Simulation summary

formula  symmetry  functional  shear modulus [GPa]  Young's modulus [GPa]  Poisson ratio  density [g/cm³]  hydrostatic bulk modulus [GPa]  universal anisotropy index  measured
Li2CrF6  P2_1/c, no. 14  r2SCAN+U  32.3  81.5  0.26  3.25  57.3  0.44  -
CaRhF6  R-3, no. 148  r2SCAN  13.9  32.6  0.17  3.66  14.0  7.3  -
SrNiSb  P63/mmc  r2SCAN+rVV10  31.4  80.9  0.29  5.95  61.0  0.20  -
Ba3AsN  Pm-3m, no. 221  r2SCAN+rVV10  30.0  73.4  0.22  5.33  44.4  0.26  -
MgZrAg  P4/nmm, no. 129  r2SCAN  42.1  106  0.26  6.06  73.6  0.97  -
CsFeF4  Pmma, no. 51  r2SCAN+U  27.0  68.3  0.27  4.38  46.3  1.2  -
Ta3Ru4Al  P4/mmm, no. 123  r2SCAN  110  287  0.31  13.3  252  0.10  -
Ca3Al2As4  C2/c  r2SCAN  34.3  85.1  0.24  3.61  53.7  0.35  density = 3.71 g/cm³ (X-ray density, X-ray diffraction)